DFT results

r²SCAN+D4 predicts that Ca2Al3 [Fdd2] has a mean density of states in a window of roughly ±0.2 eV centred on EF of 0.458 states/eV per atom.

DFT-PBEsol gives the (101) surface of Ca3Ag2Zn [P4/mmm] (13.8 Å film) a mean density of states in a window of roughly ±0.2 eV centred on EF of 0.656 states/eV per atom.

DFT-r2SCAN predicts that BaMnRhP2(100) [I-4m2] (5.9 Å thick layer) has a mean density of states in a window of roughly ±0.2 eV centred on EF of 0.315 states/eV per atom, a DOS spin polarization near EF of -5.91 % and a max. atomic spin moment ms of 3.518 Bohr magnetons.

DFT-r2SCAN predicts that SrMgCu2Zn2(11-20) [P-3m1] (8.6 Å thick layer) (remark: doubtful) has a mean density of states in a window of roughly ±0.2 eV centred on EF of 0.592 states/eV per atom.